rhombohedral YZrHCl(112̄0) surface (R3m), slab thickness = 5.3 Å by optB88-vdW -> vacuum work function 3.24 eV
monoclinic molybdenum diarsenide (C2/m), substitutional Se on the Mo site, 1 in every 12 substituted by r²SCAN -> ΔE_sub 3.42 eV
monoclinic Ag₂ZnIn₂S₅ (Cm) by PET-OMAD-S (machine-learned potential) -> bulk elastic modulus 63 GPa
hexagonal WNi₂ (P6/mmm) by r²SCAN -> lattice constant a 4.063 angstrom, lattice parameter c 2.533 angstrom
orthorhombic Cs₂PdSb₂(010) surface (Cmcm), slab thickness = 7.5 Å by HLE17 -> computed band gap Eg 1.06 eV
trigonal Rb₂NaRhBr₆ (P3̄m1), neutral F interstitial, vs. pure elements, 30 atoms/cell by SevenNet-0+D3(BJ) (machine-learned potential) -> defect formation enthalpy ΔHf -1.67 eV
monoclinic In₃Al₄P₆As (Cm), neutral In-site vacancy (site 2 of 3), vs. pure elements, 42 atoms/cell by r2SCAN+D4 -> defect formation enthalpy ΔHf 4.65 eV
rhombohedral aluminum carbide by HSE -> lattice constant a 3.332 angstrom, lattice parameter c 24.93 angstrom [expt.: a = 3.33, c = 24.89 Å (9R, X-ray diffraction)]